| crystal | symmetry | system | theory | remark | energy per atom referenced to the P-6m2-ordered phase with 25% unlike pairs [meV atom⁻¹] |
|---|---|---|---|---|---|
| HfZrN2 | P-3m1 | - | PBE | doubtful: it includes the strain energy of another functional's geometry | -0.001 |
| HfWN2 | Ama2 | - | rSCAN | doubtful: it includes the strain energy of another functional's geometry | -103.4 |
| WMoN2 | Imm2 | - | LAK | doubtful: it includes the strain energy of another functional's geometry | 13.92 |
| Ta2AsP | Imm2 | - | PBEsol | doubtful: it includes the strain energy of another functional's geometry | 24.04 |
| TaNbN2 | P-6m2 | P-6m2 order with 62% unlike pairs | SevenNet-l3i5 (machine-learned potential) | - | -1.948 |